{"formula": "nitrogen-on-oxygen substitutional defect in InGaZnO4 (amorphous, 270 K/ps cooling)", "case": "at an O site originally bonded to Ga at 1.84 Å, Zn at 2.05 Å, In at 2.14 Å, Zn at 2.18 Å", "xc": "DD-PBE0", "remark": "a learned potential made the glass; not checked against measurements, and a related check on crystals missed; a single hole may be bound too weakly; one site in one model", "Ec − ε(0/+) [eV]": 1.80, "Ec − ε(-/0) [eV]": 1.56, "ε(0/+) − Ev [eV]": 1.54, "ε(-/0) − Ev [eV]": 1.79}